Rh3Zn2Sb (space group P-3m1) by WC => near-Fermi-level density of states (DOS, window half-width ≈ 0.2 eV) 0.579 states/eV per atom
hcp Nb (space group P63/mmc) by TM => near-Fermi-level density of states (DOS, window half-width ≈ 0.2 eV) 1.373 states/eV per atom, average Fermi velocity 4.726 10⁵ m/s, E − E_bcc 308.3 meV per atom
Au3Ag7 (space group C2/m) by WC => near-Fermi-level density of states (DOS, window half-width ≈ 0.2 eV) 0.260 states/eV per atom
TiSnTaS6 (space group P3m1), +1% uniaxial deformation along [11-20], cell otherwise fixed by r²SCAN => near-Fermi-level density of states (DOS, window half-width ≈ 0.2 eV) 0.317 states/eV per atom
Sb (space group Fm-3m) by MS2 => near-Fermi-level density of states (DOS, window half-width ≈ 0.2 eV) 0.672 states/eV per atom, average Fermi velocity 14.58 10⁵ m/s
Ta3NbRu3Co (space group Amm2), [100]–[001] shear strain: +4.5% by MS-PBEl (remark: doubtful: the average over energy may be far from the value at the Fermi level itself, and can even change the other way) => near-Fermi-level density of states (DOS, window half-width ≈ 0.2 eV) 0.832 states/eV per atom
Fe5RhPt2 (space group I4/mmm), +2% equibiaxial strain in (001), other strain components zero by GGA-PBEsol => near-Fermi-level density of states (DOS, window half-width ≈ 0.2 eV) 1.174 states/eV per atom, spin polarisation near the Fermi level -34.90 %, largest on-site spin moment 2.811 μB, spin-orbit-induced magnetic anisotropy energy (positive for an easy axis) 1.093 meV per atom, magnetocrystalline anisotropy energy per unit volume (positive values favor an easy axis) 13.27 MJ/m³, orbital moment of the most magnetic element 0.084 μB
TaCrW2C3 (space group R3m), at 9 GPa by r²SCAN => near-Fermi-level density of states (DOS, window half-width ≈ 0.2 eV) 0.496 states/eV per atom
Nb8Au (space group I4/mmm), +1% biaxial strain in the (001) plane by r²SCAN => near-Fermi-level density of states (DOS, window half-width ≈ 0.2 eV) 0.855 states/eV per atom, strain energy per atom 2.933 meV per atom, average in-plane stress (tensile positive) 2.501 GPa
Y2PbSi (space group Amm2), on the lattice of Y2SiGe by HSE => near-Fermi-level density of states (DOS, window half-width ≈ 0.2 eV) 0.339 states/eV per atom, average Fermi velocity 6.599 10⁵ m/s
La2Cr2C3 (space group C2/m) by r²SCAN => near-Fermi-level density of states (DOS, window half-width ≈ 0.2 eV) 0.625 states/eV per atom
Ti2AuAg (space group Pmma) by GGA-PBEsol => near-Fermi-level density of states (DOS, window half-width ≈ 0.2 eV) 0.549 states/eV per atom
NbAg3 (space group Pm-3m) by r²SCAN => near-Fermi-level density of states (DOS, window half-width ≈ 0.2 eV) 2.005 states/eV per atom, average Fermi velocity 1.940 10⁵ m/s
LuNiAl2 (space group Cmcm), lattice parameters set to LuNiIn2 values by HLE17 (remark: doubtful: the average over energy may be far from the value at the Fermi level itself, and can even change the other way) => near-Fermi-level density of states (DOS, window half-width ≈ 0.2 eV) 0.448 states/eV per atom
delta′-NbN, [0001]–[1-100] shear strain: +3.38% by LDA => near-Fermi-level density of states (DOS, window half-width ≈ 0.2 eV) 0.215 states/eV per atom, average Fermi velocity 4.430 10⁵ m/s
Y2N3 (space group P-3m1) by GGA-PBEsol => near-Fermi-level density of states (DOS, window half-width ≈ 0.2 eV) 1.243 states/eV per atom